Simulation summary

compound  symmetry  system  functional  remark  result
Hf1 O8 P2 Sr1  C2/m  Ge-for-P substitution, 1 of 6 replaced  DFT (r2SCAN)  -  net spin magnetisation per cell 1 μB; largest atomic spin magnetic moment 0.740 μB
Ag1 In5 S4 Se4  P-42m  N-for-Se substitution, 1 of 8 replaced  r²SCAN+D3(BJ)-ATM  -  net spin magnetisation per cell 1 μB; largest atomic spin magnetic moment 0.711 μB
Ba4 P2 Pd1  I-42d  Co-for-Pd substitution, 1 of 4 replaced  DFT (LDA)  doubtful  net spin magnetisation per cell 1.026 μB
ilmenite-type nickel titanate  -  Mg-for-Ni substitution, 1 of 8 replaced  optPBE-vdW  not the ground state  net spin magnetisation per cell 14 μB; largest atomic spin magnetic moment 1.519 μB
ordered In0.25Ga0.75S  R3m  neutral In-on-S antisite defect (site 2 of 4), supercell of 32 atoms  rVV10  doubtful: the moment doesn't fit the electron count, so bands are partly filled on this k-mesh  net spin magnetisation per cell 0.555 μB; largest atomic spin magnetic moment 0.053 μB
Ba2 Cu1 O6 W1  I4/mmm  neutral vacant O site (6-fold site), supercell of 30 atoms  DFT (r2SCAN)  -  net spin magnetisation per cell 1 μB; largest atomic spin magnetic moment 0.385 μB
OII-hafnium oxide  -  Li-for-Hf substitution, 1 of 8 replaced  PBEsol+SOC  -  net spin magnetisation per cell 2.925 μB; largest atomic spin magnetic moment 0.403 μB; maximum absolute m_orb over all atomic sites 0.006 μB
rutile-type silica  -  Na-for-Si substitution, x_Na = 6.25%  DFT (LDA)  doubtful: the moment doesn't fit the electron count, so bands are partly filled on this k-mesh  net spin magnetisation per cell 1.759 μB; largest atomic spin magnetic moment 0.184 μB
Al3 Cd2 In1 O8  Cm  Ag-for-Cd substitution (site 2 of 2), 1 of 4 replaced  TASK  -  net spin magnetisation per cell 1 μB; largest atomic spin magnetic moment 0.341 μB
barium nickelate (BaNiO3)  P6_3mc  Ta-for-Ba substitution, 1 of 6 replaced  optB86b-vdW  -  net spin magnetisation per cell 3.001 μB; largest atomic spin magnetic moment 0.714 μB
At1 K2 La1 O6  Fm-3m  Se-for-At substitution, 1 of 4 replaced  DFT (r2SCAN)  -  net spin magnetisation per cell 1 μB; largest atomic spin magnetic moment 0.143 μB
F3 Fr1 Pb1  R3c  neutral vacant Fr site, supercell of 30 atoms  DFT (r2SCAN)  doubtful: the moment doesn't fit the electron count, so bands are partly filled on this k-mesh  net spin magnetisation per cell 0.556 μB; largest atomic spin magnetic moment 0.083 μB
Cd6 Hg2 P1 S7  Cmm2  pair in the middle configuration  r²SCAN+D3(BJ)-ATM  doubtful: the moment doesn't fit the electron count, so bands are partly filled on this k-mesh  net spin magnetisation per cell 0.741 μB; largest atomic spin magnetic moment 0.163 μB
Ag3 Cu3 P2 S8  P1  Pb-for-Ag substitution (site 3 of 3), 1 of 6 replaced  DFT (r2SCAN)  -  net spin magnetisation per cell 1 μB; largest atomic spin magnetic moment 0.206 μB
Ag1 C1 N1 O1  P2_1/m  Bi-for-C substitution, 1 of 8 replaced  MGGAC  -  net spin magnetisation per cell 0.998 μB; largest atomic spin magnetic moment 0.549 μB
ScIn2AlN4  R-3m  neutral N vacancy (next to 3 In and 3 Sc), 32-atom cell  vdW-DF  doubtful: the moment doesn't fit the electron count, so bands are partly filled on this k-mesh  net spin magnetisation per cell 0.899 μB; largest atomic spin magnetic moment 0.174 μB